A substitutional iodine dopant (ISi) in diamond cubic silicon was studied in r²SCAN with HSE06 band edges, where its highest stable charge state equals 2 e and its q_min (lowest stable charge state) equals 0.00 e.